hexagonal KSnSb in P63mc, No. 186, holes in the valence band by r²SCAN + SOC (remark: The undoped crystal's own electrons and holes change the coefficient by 10 μV/K or more up to 10¹⁸ per cm³ at 600 K and up to 10¹⁹ at 900 K, and the second set's often at heavier doping and lower temperature too. Those values, of which some even have their sign reversed, hang on the gap, and on giving electrons and holes the same relaxation time. r2SCAN usually makes a gap too narrow. HSE06 gives these bands a gap of 0.64 eV) -> Seebeck coefficient at 600 K (doping 1e+18 per cm³) 345 μV/K, Seebeck coefficient at 600 K (doping 1e+19 per cm³) 271 μV/K, Seebeck coefficient at 600 K (doping 1e+20 per cm³) 119 μV/K
tetragonal Ag2BeGeO4 in I-4, No. 82, electron transport by r²SCAN + SOC (remark: The undoped crystal's own electrons and holes change the coefficient by 10 μV/K or more up to 10¹⁸ per cm³ at 900 K, and the second set's often at heavier doping and lower temperature too. Those values hang on the gap, and on giving electrons and holes the same relaxation time. r2SCAN usually makes a gap too narrow. HSE06 gives these bands a gap of 2.16 eV) -> Seebeck coefficient at 600 K (doping 1e+18 per cm³) -443 μV/K, Seebeck coefficient at 600 K (doping 1e+19 per cm³) -250 μV/K, Seebeck coefficient at 600 K (doping 1e+20 per cm³) -92 μV/K
tetragonal In4GeS3 in I4/mmm, No. 139, holes in the valence band by r²SCAN + SOC (remark: The undoped crystal's own electrons and holes change the coefficient by 10 μV/K or more up to 10²¹ per cm³ at 300 K, up to 10²¹ at 600 K and up to 10²¹ at 900 K, and the second set's often at heavier doping and lower temperature too. Those values, of which some even have their sign reversed, hang on the overlap, and on giving electrons and holes the same relaxation time. r2SCAN can close a real gap. HSE06 gives these bands no gap) -> Seebeck coefficient at 600 K (doping 1e+18 per cm³) -5 μV/K, Seebeck coefficient at 600 K (doping 1e+19 per cm³) -5 μV/K, Seebeck coefficient at 600 K (doping 1e+20 per cm³) -5 μV/K, Seebeck coefficient at 600 K (doping 1e+21 per cm³) -7 μV/K
Mg3ZnO4 in P4/mmm, holes by r²SCAN + SOC -> Seebeck coefficient at 600 K (doping 1e+18 per cm³) 667 μV/K, Seebeck coefficient at 600 K (doping 1e+19 per cm³) 469 μV/K, Seebeck coefficient at 600 K (doping 1e+20 per cm³) 271 μV/K, Seebeck coefficient at 600 K (doping 1e+21 per cm³) 82 μV/K
Ag2CdGeS4 in I-42m, holes by r²SCAN + SOC (remark: The undoped crystal's own electrons and holes change the coefficient by 10 μV/K or more up to 10¹⁸ per cm³ at 900 K, and the second set's often at heavier doping and lower temperature too. Those values hang on the gap, and on giving electrons and holes the same relaxation time. r2SCAN usually makes a gap too narrow. HSE06 gives these bands a gap of 1.63 eV) -> Seebeck coefficient at 600 K (doping 1e+18 per cm³) 724 μV/K, Seebeck coefficient at 600 K (doping 1e+19 per cm³) 526 μV/K, Seebeck coefficient at 600 K (doping 1e+20 per cm³) 331 μV/K, Seebeck coefficient at 600 K (doping 1e+21 per cm³) 155 μV/K
MgHfPt2Sb2 in I-42d, holes by HSE06 + SOC -> Seebeck coefficient at 600 K (doping 1e+18 per cm³) 43 μV/K, Seebeck coefficient at 600 K (doping 1e+19 per cm³) 203 μV/K, Seebeck coefficient at 600 K (doping 1e+20 per cm³) 126 μV/K
Ruddlesden-Popper Ba2ZrO4 in I4/mmm, holes by HSE06 + SOC -> Seebeck coefficient at 600 K (doping 1e+18 per cm³) 789 μV/K, Seebeck coefficient at 600 K (doping 1e+19 per cm³) 590 μV/K, Seebeck coefficient at 600 K (doping 1e+20 per cm³) 393 μV/K, Seebeck coefficient at 600 K (doping 1e+21 per cm³) 201 μV/K
zircon-type DyAsO4, holes in the valence band by DFT-HSE06 -> Seebeck coefficient at 600 K (doping 1e+18 per cm³) 841 μV/K, Seebeck coefficient at 600 K (doping 1e+19 per cm³) 642 μV/K, Seebeck coefficient at 600 K (doping 1e+20 per cm³) 444 μV/K, Seebeck coefficient at 600 K (doping 1e+21 per cm³) 249 μV/K
Ruddlesden–Popper NaPrTiO4, holes in the valence band by DFT-HSE06 -> Seebeck coefficient at 600 K (doping 1e+18 per cm³) 833 μV/K, Seebeck coefficient at 600 K (doping 1e+19 per cm³) 634 μV/K, Seebeck coefficient at 600 K (doping 1e+20 per cm³) 437 μV/K, Seebeck coefficient at 600 K (doping 1e+21 per cm³) 245 μV/K
ullmannite-type IrSbS, electron transport by r²SCAN + SOC -> Seebeck coefficient at 600 K (doping 1e+18 per cm³) -780 μV/K, Seebeck coefficient at 600 K (doping 1e+19 per cm³) -582 μV/K, Seebeck coefficient at 600 K (doping 1e+20 per cm³) -385 μV/K, Seebeck coefficient at 600 K (doping 1e+21 per cm³) -198 μV/K
tetragonal NbO2 in I41/a, No. 88, holes in the valence band by r²SCAN + SOC (remark: The undoped crystal's own electrons and holes change the coefficient by 10 μV/K or more up to 10¹⁹ per cm³ at 600 K and up to 10²⁰ at 900 K, and the second set's often at heavier doping and lower temperature too. Those values, of which some even have their sign reversed, hang on the gap, and on giving electrons and holes the same relaxation time. r2SCAN usually makes a gap too narrow. HSE06 gives these bands a gap of 1.27 eV) -> Seebeck coefficient at 600 K (doping 1e+18 per cm³) -320 μV/K, Seebeck coefficient at 600 K (doping 1e+19 per cm³) 183 μV/K, Seebeck coefficient at 600 K (doping 1e+20 per cm³) 396 μV/K, Seebeck coefficient at 600 K (doping 1e+21 per cm³) 208 μV/K
monoclinic AgInF4 in P21/c, No. 14, holes in the valence band by HSE06 + SOC -> Seebeck coefficient at 600 K (doping 1e+18 per cm³) 771 μV/K, Seebeck coefficient at 600 K (doping 1e+19 per cm³) 572 μV/K, Seebeck coefficient at 600 K (doping 1e+20 per cm³) 374 μV/K, Seebeck coefficient at 600 K (doping 1e+21 per cm³) 178 μV/K